Calculated properties

crystal  symmetry  method  elastic shear modulus [GPa]  Young's modulus [GPa]
yttrium disulfide (YS2)  C2/m  r2SCAN  32.9  86
zinc blende beryllium selenide  F-43m  r2SCAN  57  138
CdCrO(PO4)  C2/c  r2SCAN+U  62  160
yttrium iron silicide (YFe2Si2)  I4/mmm  r2SCAN  73  184
Mn3FeGe2  Amm2  r2SCAN  52  133
SrAgTeF  P4/nmm  r2SCAN+rVV10  25  64
ordered K0.2Na0.8Cl  C2/m  r2SCAN+rVV10  15  39
hafnium niobium carbide (Hf3NbC4)  R-3m  r2SCAN  206  490